First-principles data

We ran r²SCAN with a full core hole on an O atom (neighbours Ga at 1.84 Å (which has 4 O), Ga at 1.98 Å (5 O), Ga at 2.00 Å (5 O)) in amorphous Ga-Zn-O with Ga:Zn = 5:1 (defect-free, melt-quenched sample 5, broadened by 1 eV, energy scale aligned to the experimental peak of ZnO) (remark: not checked against measurements; a learned potential made the glass) and found that its peak cross-section of the O K-edge absorption (1st of 2 peaks) is 1.46 Mb and its peak cross-section of the O K-edge absorption (2nd of 2 peaks) is 0.63 Mb.

When an O atom (neighbours Ga at 1.85 Å (which has 4 O), Zn at 1.92 Å (4 O), Zn at 2.04 Å (5 O)) in amorphous Ga-Zn oxide (Ga:Zn = 1:1) (defect-free, quenched sample 2, 1 eV broadening, energy scale calibrated to ZnO's measured peak) is calculated with LAK with a full core hole on r²SCAN geometries (remark: not checked against measurements; a learned potential made the glass), the peak cross-section of the O K-edge absorption (1st of 4 peaks) is 1.06 Mb, the peak cross-section of the O K-edge absorption (2nd of 4 peaks) is 0.52 Mb, the peak cross-section of the O K-edge absorption (3rd of 4 peaks) is 0.49 Mb and the peak cross-section of the O K-edge absorption (4th of 4 peaks) is 0.43 Mb.

We ran LAK with a full core hole on r²SCAN geometries on an O atom (of a hydroxyl; neighbours In at 2.12 Å (which has 5 O), Zn at 2.24 Å (5 O), In at 2.28 Å (6 O); H at 1.009 Å; 1.01 Å from the defect) at interstitial H (charge +1; as a hydroxyl; nearest metals Zn at 2.5 Å, In at 2.7 Å, In at 2.7 Å, In at 2.7 Å and Zn at 2.9 Å) in In-Ga-Zn oxide (amorphous, 2:1:3 metal atomic ratio) (1 eV line broadening, absolute energy scale set by the measured peak of ZnO) (remark: not checked against measurements; a learned potential made the glass; includes a lasting rearrangement of the glass) and found that its peak cross-section of the O K-edge absorption (1st of 2 peaks) is 0.84 Mb and its peak cross-section of the O K-edge absorption (2nd of 2 peaks) is 1.47 Mb.

We ran r²SCAN with a full core hole on an O atom (neighbours Ga at 1.82 Å (which has 4 O), Zn at 1.95 Å (4 O), In at 2.09 Å (3 O); 2.6 Å from the defect) at an O vacancy (charge 0; the missing O was bonded to 1 In and 3 Zn; nearest metals In at 1.4 Å, Zn at 1.7 Å, Zn at 2.1 Å, Zn at 2.4 Å and Ga at 3.7 Å) in amorphous InGaZnO4 quenched at 270 K/ps (1 eV line broadening, absolute energy scale set by the measured peak of ZnO) (remark: not checked against measurements; a learned potential made the glass) and found that its peak cross-section of the O K-edge absorption (1st of 2 peaks) is 1.05 Mb and its peak cross-section of the O K-edge absorption (2nd of 2 peaks) is 0.45 Mb.

We ran r²SCAN with a full core hole on the mean spectrum of 8 random O atoms in In-Ga-Zn oxide (amorphous, 1:3:2 metal atomic ratio) (defect-free, melt-quenched sample 7, broadened by 1 eV, energy scale aligned to the experimental peak of ZnO) (remark: not checked against measurements; a learned potential made the glass) and found that its peak cross-section of the O K-edge absorption (1st of 2 peaks) is 1.03 Mb and its peak cross-section of the O K-edge absorption (2nd of 2 peaks) is 0.91 Mb.

When an O atom (neighbours Zn at 1.97 Å (which has 4 O), In at 2.04 Å (6 O), In at 2.09 Å (5 O)) in In-Ga-Zn oxide (amorphous, 2:1:2 metal atomic ratio) (defect-free, melt-quenched sample 6, broadened by 1 eV, energy scale aligned to the experimental peak of ZnO) is calculated with LAK with a full core hole on r²SCAN geometries (remark: not checked against measurements; a learned potential made the glass), the peak cross-section of the O K-edge absorption (1st of 3 peaks) is 0.92 Mb, the peak cross-section of the O K-edge absorption (2nd of 3 peaks) is 0.74 Mb and the peak cross-section of the O K-edge absorption (3rd of 3 peaks) is 0.44 Mb.

We ran r²SCAN with a full core hole on an O atom (neighbours In at 2.17 Å (which has 5 O), In at 2.18 Å (4 O), In at 2.26 Å (6 O), In at 2.30 Å (6 O); 3.77 Å from the defect) at an O vacancy (charge 0; the missing O was bonded to 2 In and 1 Zn; nearest metals In at 1.5 Å, In at 1.9 Å, Zn at 2.1 Å, Zn at 3.6 Å and In at 3.6 Å) in amorphous In-Zn-O with In:Zn = 2:1 (1 eV line broadening, absolute energy scale set by the measured peak of ZnO) (remark: not checked against measurements; a learned potential made the glass; includes a lasting rearrangement of the glass) and found that its peak cross-section of the O K-edge absorption (1st of 2 peaks) is 1.03 Mb and its peak cross-section of the O K-edge absorption (2nd of 2 peaks) is 0.81 Mb.

When an O atom (of a hydroxyl; neighbours In at 2.20 Å (which has 6 O), In at 2.21 Å (5 O); H at 1.002 Å; 1.0 Å from the defect) at interstitial H (charge +1; as a hydroxyl; nearest metals In at 2.4 Å, In at 2.6 Å, Ga at 3.0 Å, In at 3.1 Å and In at 3.3 Å) in In-Ga-Zn oxide (amorphous, 3:2:1 metal atomic ratio) (1 eV line broadening, absolute energy scale set by the measured peak of ZnO) is calculated with r²SCAN with a full core hole (remark: not checked against measurements; a learned potential made the glass), the peak cross-section of the O K-edge absorption (1st of 3 peaks) is 0.90 Mb, the peak cross-section of the O K-edge absorption (2nd of 3 peaks) is 0.87 Mb and the peak cross-section of the O K-edge absorption (3rd of 3 peaks) is 1.28 Mb.